Computed values

Calculations on LiPdTe2 [R-3m] with r2SCAN meta-GGA yield a ΔHf of -0.51 eV per atom.
With r2SCAN meta-GGA, we obtain for D1a WNi4 a ΔHf of -0.06 eV per atom.
With r2SCAN meta-GGA, we obtain for TiWO5 [#12] a ΔHf of -2.68 eV per atom.
With r2SCAN+U, we obtain for Nd2Cu2O5 [Pbam] a ΔHf of -2.41 eV per atom.
With r2SCAN+rVV10, we obtain for B2P2H10 [P1] a ΔHf of -0.12 eV per atom.
Calculations on Cs7CuPb8 [Pa-3] with r2SCAN+rVV10 yield a ΔHf of -0.30 eV per atom.
Calculations on FeIrO2 [#166] with r2SCAN+U yield a ΔHf of -1.00 eV per atom.
With r2SCAN+U, we obtain for Ag2NiV2O7 [#15] a ΔHf of -1.63 eV per atom.
With r2SCAN+rVV10, we obtain for Ca2In2N [#166] a ΔHf of -0.70 eV per atom.
Calculations on AgRhSe2 [#160] with r2SCAN+rVV10 yield a ΔHf of -0.33 eV per atom.
With r2SCAN meta-GGA, we obtain for NaSn6As7 [#148] a ΔHf of -0.09 eV per atom.
Calculations on CaSc2O4 [#227] with r2SCAN meta-GGA yield a ΔHf of -3.67 eV per atom.
Calculations on ZnSi2O5 [Cccm] with r2SCAN meta-GGA yield a ΔHf of -2.65 eV per atom.
Calculations on GaAsSe [#166] with r2SCAN+rVV10 yield a ΔHf of -0.43 eV per atom.
With r2SCANh, we obtain for Zn3TeS2 [Cc] a ΔHf of -0.85 eV per atom.
Calculations on Mg2TiB6 [#55] with r2SCAN meta-GGA yield a ΔHf of -0.29 eV per atom.
Calculations on LuAu2ScSe2S2 [#26] with r2SCANh yield a ΔHf of -1.35 eV per atom.
Calculations on AuIrS2 [#166] with r2SCAN meta-GGA yield a ΔHf of -0.44 eV per atom.
Calculations on DyZrPb [P4/nmm] with r2SCAN meta-GGA yield a ΔHf of -0.56 eV per atom.
Calculations on Co4Ni4Cu [#139] with r2SCAN meta-GGA yield a ΔHf of 0.05 eV per atom.
Calculations on CaMgSn2O6 [#146] with r2SCAN meta-GGA yield a ΔHf of -2.38 eV per atom.
With r2SCAN meta-GGA, we obtain for YAu2Al [Fm-3m] a ΔHf of -0.74 eV per atom.
Calculations on TiNi7BeGa3 [#10] with r2SCAN meta-GGA yield a ΔHf of -0.33 eV per atom.
With r2SCAN meta-GGA, we obtain for Lu3SiSe2 [#164] a ΔHf of -1.53 eV per atom.
Calculations on Rb2Au3 [#71] with r2SCAN meta-GGA yield a ΔHf of -0.34 eV per atom.
Calculations on PrRuO4 [#14] with r2SCAN+U yield a ΔHf of -2.15 eV per atom.
Calculations on Ba2CuTeO6 [#12] with r2SCAN+U yield a ΔHf of -2.10 eV per atom.
With r2SCAN meta-GGA, we obtain for SiC [P-3m1] a ΔHf of -0.20 eV per atom. When SiC (3C, F-43m) is measured, the formation enthalpy is -62.7 kJ/mol (298 K).
Calculations on Ti5Re8Cu [#123] with r2SCAN meta-GGA yield a ΔHf of -0.33 eV per atom.
Calculations on face-centered cubic Cd with r2SCAN+rVV10 yield a ΔHf of 0.02 eV per atom. When Cd (α) is measured, the formation enthalpy is -0.14 kcal/mol (298 K, relative to gamma Cd).
With r2SCAN meta-GGA, we obtain for KUS3 [#140] a ΔHf of -1.64 eV per atom.
Calculations on CaDy3WMn3B16 [#6] with r2SCAN meta-GGA yield a ΔHf of -0.60 eV per atom.